{"formula": "V4GeC2", "sg": "R-3m", "xc": "r2SCAN", "saturation magnetization [T]": 0.26, "P(EF) [%]": 9}
{"formula": "La2Sc2CSb2", "sg": "I4/mmm", "xc": "r2SCAN", "saturation magnetization [T]": 0.078, "P(EF) [%]": 4}
{"formula": "intermetallic LaY3Co8", "sg": "R3m", "xc": "r2SCAN", "saturation magnetization [T]": 0.50, "P(EF) [%]": -61}
{"formula": "intermetallic Fe2Ni5Zn", "sg": "I4/mmm", "xc": "r2SCAN", "saturation magnetization [T]": 1.09, "P(EF) [%]": -43}
{"formula": "Mn2VO3(PO4)", "sg": "Cm", "xc": "r²SCAN+U", "saturation magnetization [T]": 0.88}
{"formula": "SrY3(BO3)4", "sg": "R32", "xc": "r2SCAN", "saturation magnetization [T]": 0.045, "P(EF) [%]": -100}
{"formula": "KTi(SO4)2·H2O", "sg": "P21/m", "xc": "r²SCAN+U", "saturation magnetization [T]": 0.065}
{"formula": "Ce6Si4S17", "sg": "P-1", "xc": "r2SCAN", "saturation magnetization [T]": 0.036}
{"formula": "intermetallic Li15MgCd4", "sg": "P4/mmm", "xc": "r2SCAN", "saturation magnetization [T]": 0.032, "P(EF) [%]": 24}
{"formula": "CsRb2NpCl6 (cesium rubidium neptunium chloride)", "sg": "P21/c", "xc": "r²SCAN+U", "saturation magnetization [T]": 0.13}
{"formula": "YMn3B2", "sg": "P6/mmm", "xc": "r2SCAN", "saturation magnetization [T]": 1.07, "P(EF) [%]": -53}
{"formula": "intermetallic FePdCu", "sg": "C2/m", "xc": "r2SCAN", "saturation magnetization [T]": 1.01, "P(EF) [%]": -43}